First-principles data

Task: estimate the rMS-RPBEl result for PtPdSi2 in Pmn21, orthorhombic.
Answer: N(E) within ~0.4 eV of E_F 0.254 states/eV per atom and ΔE_mix vs. Pnma PtSi and Pnma PdSi -11.44 meV atom⁻¹

Q: What does HSE give for the (11-20) surface of AcGaF6 in R-3m (7.1 Å film)?
A: The electron affinity (EA) is 2.31 eV.

Task: estimate the MS1 result for a sheet of NbSe2Br2 in C2/m (2 layers).
Answer: hole effective mass (harmonic mean over directions) 3.700 m₀

Q: What does r²SCAN give for a neutral vacant Si site in FeRuCaSi2 in I-4m2, tetragonal (supercell size: 25 atoms)?
A: The mean radial shift ⟨Δr⟩ of the defect's first neighbours (negative if inward) is -0.111 angstrom and the maximum displacement of a host atom from its unrelaxed position is 0.287 angstrom.

Task: estimate the DFT-LDA result for a Mn dopant on a Hg site in wurtz-stannite HgCu2SiS4 (1 out of 4).
Answer: theoretical maximum gap around the Fermi energy 0.519 eV and theoretical gap between the highest occupied and lowest unoccupied levels 0.519 eV

Task: estimate the rev-vdW-DF2 result for an Al dopant on a Sn site (site 1 of 3) in Sn4ZnPd3La2 in C222, orthorhombic (1 out of 12) (remark: doubtful: it includes the strain energy of another functional's geometry).
Answer: ΔE_sub -0.63 eV

Task: estimate the MACE-MPA-0 (machine-learned potential) result for ScY2Te2 in P4/mbm, tetragonal.
Answer: elastic stiffness coefficient c44 47.15 GPa, Poisson's ratio (Hill) 0.282, longitudinal sound velocity v_l (polycrystalline) 4.304 km/s, v_t (polycrystal) 2.373 km/s and Debye temperature derived from elastic moduli 264.0 K

Task: estimate the HSE result for a neutral Y-on-K antisite (site 2 of 2) in K2YBiS4 in P2/m (32-atom cell).
Answer: theoretical maximum gap around the Fermi energy 2.779 eV and theoretical gap between the highest occupied and lowest unoccupied levels 0.000 eV

Task: estimate the SOGGA result for Zn4Ir2Ru2Sc3Mg in Cm, monoclinic.
Answer: N(E) within ~0.4 eV of E_F 0.481 states/eV per atom

Q: What does r²SCAN give for a Ti dopant on an Y site in YBa3Sb3 in C2/c, monoclinic (1 out of 4)?
A: The theoretical maximum gap around the Fermi energy is 0.443 eV and the theoretical gap between the highest occupied and lowest unoccupied levels is 0.443 eV.

Q: What does r²SCAN give for the (11-20) surface of TaV3Ga2C2 in P3m1 (4.4 Å film)?
A: The work function φ is 4.00 eV.

Q: What does GGA-PBEsol give for a neutral vacant Nb site (3-fold site) in NbTaC2 in P31m, trigonal (36 atoms per supercell, pure elements as reference)?
A: The defect formation enthalpy ΔH_f is 2.85 eV.

Task: estimate the r²SCAN result for Pd2La2PAsO2 in P4mm, tetragonal.
Answer: N(E) within ~0.4 eV of E_F 0.381 states/eV per atom

Task: estimate the r2SCAN+rVV10 result for a Mg dopant on an Al site (site 2 of 2) in AlGa2N3 in Pm, monoclinic (1 out of 8) (remark: doubtful).
Answer: total spin magnetic moment of the cell 0.452 Bohr magnetons and maximum local spin moment 0.085 Bohr magnetons

Task: estimate the optPBE-vdW result for the (10-10) surface plane of AlCu2Ti in P63/mmc, hexagonal (10.6 Å thick film).
Answer: work function φ 4.08 eV

Task: estimate the SG4 result for a Cr dopant on a Mo site in Pt2Mo3N in P4132, cubic (1 out of 12).
Answer: theoretical gap between the highest occupied and lowest unoccupied levels 0.000 eV

Q: What does BLYP give for the (10-11) surface plane of AlB2-type titanium diboride in P6/mmm, hexagonal (12.1 Å thick film) (remark: doubtful: it includes the strain energy of another functional's geometry)?
A: The E_surf is 2.46 J m-2.

Q: What does r²SCAN give for an As dopant on a Ge site (next to 3 In) in In2Ba3Ge4 in C2/m, monoclinic (1 out of 12)?
A: The cell parameter a is 13.35 angstrom, the cell parameter along the b axis is 4.473 angstrom, the lattice constant c is 9.445 angstrom, the ⟨d⟩ from the doped site to its 3 NNs is 2.884 angstrom and the lattice volume change on a per-atom basis is -0.045 %.

Task: estimate the r²SCAN result for the (100) surface plane of Zr2Ge in I4/mmm, tetragonal (3.9 Å thick film).
Answer: E_surf 1.82 J m-2

Q: What does r²SCAN give for Au6MgBa2Si in R-3m, rhombohedral?
A: The theoretical bandgap is 0.00 eV.

Task: estimate the DFT-LDA result for Sn substituting for Ga (site 4 of 4) in Ga2AsSb in P1 (1 in 16) (remark: doubtful: it includes the strain energy of another functional's geometry).
Answer: ΔE_sub 1.02 eV

Q: What does MACE-MPA-0 (machine-learned potential) give for a neutral vacant O site (next to 1 Ge, 1 Hf and 1 Si) in HfGeSi2O8 in Immm, orthorhombic (36 atoms per supercell, pure elements as reference)?
A: The defect formation enthalpy ΔH_f is 4.80 eV.

Task: estimate the optB88-vdW result for ReLi2O3 in R-3c, rhombohedral.
Answer: N(E) within ~0.4 eV of E_F 0.496 states/eV per atom, spin polarization around the Fermi energy -0.63 % and maximum local spin moment 0.524 Bohr magnetons

Q: What does r²SCAN give for In7P6As in P1, triclinic?
A: The theoretical maximum gap around the Fermi energy is 0.943 eV and the theoretical gap between the highest occupied and lowest unoccupied levels is 0.943 eV.